Formula & Symmetry & Method & Atomic volume [Å^3/atom] \\
\hline
LiLa2NbO6 & P21/c & DFT (PBEsol) & 12.6 \\
Ta3ZnN & Cmcm & MACE-MPA-0 (machine-learned potential) & 14.1 \\
Ti$_{5}$WCo$_{4}$ & P4/mmm, no. 123 & r2SCAN+rVV10 & 13.4 \\
YOs$_{2}$Ge$_{2}$ & I4/mmm, no. 139 & DFT (PBEsol) & 17.5 \\